DFT results

Compound & Space group & System & Functional & Remark & Result \\
\hline
NaCl-type gallium mononitride & - & (1 1 0) face, film thickness 13.4 Å & WC & doubtful: it includes the strain energy of another functional's geometry & surface energy 1.91 J/m^2 \\
Au₂NiPt₃Co₂ & P-1, No. 2 & - & PBEsol+DMFT & - & computed energy band gap 0.00 eV \\
Fr2NbBr6 & Fm-3m & (110) surface, 3.8 Å film & PBEsol & - & DOS within ~0.2 eV of E_F 1.624 states/eV per atom \\
Cu₂BaP₂ & P4/nmm, No. 129 & (1 0 0) face, film thickness 4.2 Å & MACE-MPA-0 (machine-learned potential) & - & surface energy 0.57 J/m^2 \\
Au₂CsF₇ & C2/c, No. 15 & - & HSE06 & - & E_f -1.53 eV per atom \\
SnZrS₄ & C2/c, No. 15 & isolated sheet, 2L & LDA & - & conduction band minimum below the vacuum level 6.02 eV \\
Sn₂NiAuPd & P3m1, No. 156 & (11-20) face, film thickness 8.7 Å & HISS & - & DOS within ~0.2 eV of E_F 0.318 states/eV per atom \\
Bi₃La₄Te & I4/mmm, No. 139 & Fe-for-Bi substitution (site 1 of 2), 1/12 substitution & r2SCAN & - & energy of substitution 5.01 eV \\
Bi₄InSe₇ & P-3m1, No. 164 & - & optPBE-vdW & doubtful: the average over energy may be far from the value at the Fermi level itself, and can even change the other way & DOS within ~0.4 eV of E_F 0.237 states/eV per atom \\
Ni₄Ti & I4/m, No. 87 & - & r2SCAN & - & mean atomic volume 11.3 A^3/atom \\
AuRb₄ICl₂ & P2/m, No. 10 & neutral Au-site vacancy, 32-atom supercell, referenced to the pure elements & r2SCAN & - & defect formation enthalpy ΔH_f 0.75 eV \\
Sn₃GeSe₄ & Pm, No. 6 & Cu-for-Ge substitution, 1/4 substitution & HSE06 & - & computed maximum gap around the Fermi energy 0.859 eV; computed highest occupied to lowest unoccupied eigenvalue gap 0.000 eV \\
Al₄FeSc₂Ge₂ & I4/mmm, No. 139 & (1 0 0) face, film thickness 8.0 Å & r2SCAN & doubtful & net magnetic moment μ 0.13 μ_B/atom \\
Ni₃PtZr₂Si₄ & P-4m2, No. 115 & neutral antisite Zr on the Ni sublattice (5-fold site), 40-atom supercell, referenced to the pure elements & r2SCAN & - & defect formation enthalpy ΔH_f 4.82 eV \\
In2PbMnCl6 & R-3 & - & MS0 & - & highest spin moment of any atom 4.529 μB \\
Mn₂SrF₆ & C2/m, No. 12 & (0 1 0) face, film thickness 8.1 Å & r2SCAN & not the ground state & net magnetic moment μ 1.11 μ_B/atom \\
Pt5Al & Cmmm & (010) surface, 11.7 Å film & LDA & - & computed energy band gap 0.00 eV \\
ZnCuMg₆ & I4/mmm, No. 139 & (1 0 0) face, film thickness 8.8 Å & PBEsol & - & workfunction 3.85 eV \\
SnV & I4/mmm, No. 139 & (0 0 1) face, film thickness 7.4 Å & PBEsol & - & surface energy 0.72 J/m^2 \\
AuScBa & P4/nmm, No. 129 & - & HSE06 & - & DOS within ~0.4 eV of E_F 1.111 states/eV per atom \\
W₈Ta₂Ti & C2/m, No. 12 & (1 0 0) face, film thickness 15.6 Å & vdW-DF3-opt1 & doubtful: it includes the strain energy of another functional's geometry & surface energy 3.68 J/m^2 \\
SnSi₆Ge₇ & Cm, No. 8 & Sb-for-Ge substitution (site 7 of 7), 1/21 substitution & MS-PBEl & doubtful: it includes the strain energy of another functional's geometry & energy of substitution 1.19 eV \\
Ni₅PdMn₄ & Pmmm, No. 47 & - & HSE12 & doubtful: it relaxed to a cell whose proportions differ from the given one's by over 8% & DOS within ~0.4 eV of E_F 0.170 states/eV per atom; near-E_F spin polarization 30.02 %; highest spin moment of any atom 4.152 μB \\
Zn₂Hg₅Se₇ & P1, No. 1 & S-for-Se substitution (site 2 of 4), 1/14 substitution & r2SCAN+SOC & doubtful: it includes the strain energy of another functional's geometry & energy of substitution -0.01 eV \\